| Crystal | System | Theory | Remark | Mean bond distance between the silicon atom and its first neighbours [Å] | off-centre displacement of silicon [Å] | Mean NN distance d_NN of the replaced atom (undoped host) [Å] |
|---|---|---|---|---|---|---|
| GaSb (F-43m) with a substitutional silicon concentration of 1.1×10²¹ cm⁻³ (6.25% of the gallium sublattice) | ordered neutral dopants, undoped-host lattice (r2SCAN+rVV10), site sym. -43m | r2SCAN meta-GGA | not checked against measurements | 2.625 | 0.00 | 2.643 |